Calculated properties

* single-layer GeS with the SnS-type structure, at -2% strain along the zigzag axis with the other axis held, uniform polarization reversal at fixed lattice, s is the path length over all atoms: r²SCAN+rVV10 (remark: not checked against measurements) polar displacement of the metals along the armchair axis at s = 0.21 Å 0.58 Å, polar displacement of the metals along the armchair axis at s = 0.42 Å 0.43 Å, polar displacement of the metals along the armchair axis at s = 0.67 Å 0.25 Å, polar displacement of the metals along the armchair axis at s = 1.1 Å 0.02 Å, polar displacement of the metals along the armchair axis at s = 1.45 Å 0.00 Å